r2SCAN meta-GGA predicts that an O atom (bonded to 2 In and 1 Zn; 2.89 Å from the defect) at interstitial H (charge -1; as H on metal; nearest metals Zn at 1.6 Å, Zn at 1.7 Å, Ga at 3.0 Å, In at 3.1 Å and Zn at 3.1 Å) in a-InGaZnO4 (low density, 5.24 g/cc) (remark: such values missed their lab check; a learned potential made the glass; usually not the lowest form at this charge; includes a lasting rearrangement of the glass) has a ¹⁷O quadrupole coupling constant (C_Q) of 5.15 MHz and an EFG asymmetry parameter η of 0.57. r2SCAN meta-GGA gives an O atom (neighbours Ga at 1.79 Å (which has 4 O), Ga at 2.00 Å (5 O), In at 2.13 Å (5 O); 2.48 Å from the defect) at interstitial H (charge -1; as H on metal; nearest metals Ga at 1.8 Å, In at 2.0 Å, Ga at 2.8 Å, Ga at 3.0 Å and Ga at 3.2 Å) in a-InGaZnO (In:Ga:Zn = 2:3:1) (remark: such values missed their lab check; a learned potential made the glass; usually not the lowest form at this charge; the sign means little, as η is near 1) a ¹⁷O quadrupole coupling constant (C_Q) of -3.97 MHz and an EFG asymmetry parameter η of 0.98. LAK on r2SCAN geometries gives an O atom (bonded to 2 In and 1 Zn; 2.73 Å from the defect) at an O vacancy (charge +2; the missing O was bonded to 3 In and 1 Zn; nearest metals In at 2.2 Å, In at 2.2 Å, In at 2.4 Å, Zn at 2.9 Å and In at 3.6 Å) in a-InGaZnO (In:Ga:Zn = 2:1:1) (remark: such values missed their lab check; a learned potential made the glass; includes a lasting rearrangement of the glass) a ¹⁷O quadrupole coupling constant (C_Q) of 3.04 MHz. r2SCAN with semicore states predicts that an O atom (bonded to 4 Zn at 1.92 to 2.15 Å) in a-In-Zn-O (cation ratio In:Zn = 1:3) (quenched structure 3, no defects) (remark: such values missed their lab check; a learned potential made the glass) has a ¹⁷O quadrupole coupling constant (C_Q) of 3.24 MHz. HSE06 on r2SCAN geometries predicts that an O atom (bonded to 1 In, 1 Ga and 2 Zn at 1.89 to 2.19 Å) in a-InGaZnO (In:Ga:Zn = 2:1:2) (quenched structure 4, no defects) (remark: such values missed their lab check; a learned potential made the glass) has a ¹⁷O quadrupole coupling constant (C_Q) of 3.57 MHz. HSE06 on r2SCAN geometries gives an O atom (bonded to 4 In; 2.44 Å from the defect) at an O vacancy holding two H (charge +2; as one H on metal and a hydroxyl; the missing O was bonded to 3 In; nearest metals In at 2.1 Å, In at 2.5 Å, Zn at 2.8 Å, In at 2.9 Å and Zn at 3.4 Å) in a-InGaZnO (In:Ga:Zn = 4:2:3) (remark: such values missed their lab check; a learned potential made the glass) a ¹⁷O quadrupole coupling constant (C_Q) of 2.90 MHz. LAK on r2SCAN geometries predicts that an O atom (bonded to 3 In and 1 Ga at 1.82 to 2.39 Å) in a-In-Ga-O (cation ratio In:Ga = 2:1) (quenched structure 2, no defects) (remark: such values missed their lab check; a learned potential made the glass) has a ¹⁷O quadrupole coupling constant (C_Q) of -2.17 MHz. r2SCAN meta-GGA gives an O atom (of a hydroxyl; neighbours Ga at 1.88 Å (which has 4 O), Zn at 2.04 Å (4 O); H at 0.981 Å; 0.98 Å from the defect) at interstitial H (charge +1; as a hydroxyl; nearest metals Ga at 2.3 Å, Zn at 2.4 Å, Ga at 2.7 Å, Zn at 2.9 Å and Ga at 3.6 Å) in a-InGaZnO (In:Ga:Zn = 1:1:2) (remark: such values missed their lab check; a learned potential made the glass) a ¹⁷O quadrupole coupling constant (C_Q) of 7.35 MHz and an EFG asymmetry parameter η of 0.57. LAK on r2SCAN geometries gives an O atom (neighbours Ga at 1.91 Å (which has 4 O), In at 2.10 Å (6 O), In at 2.11 Å (5 O); 2.44 Å from the defect) at an O vacancy holding one H (charge -1; as H on metal; the missing O was bonded to 2 In and 2 Ga; nearest metals Ga at 2.0 Å, In at 2.1 Å, In at 2.2 Å, Ga at 2.2 Å and In at 3.5 Å) in a-InGaZnO (In:Ga:Zn = 3:2:1) (remark: such values missed their lab check; a learned potential made the glass; metals trap two of the electrons, and in HSE06 such forms are almost never as stable as charge +1) a ¹⁷O quadrupole coupling constant (C_Q) of 2.32 MHz and an EFG asymmetry parameter η of 0.88.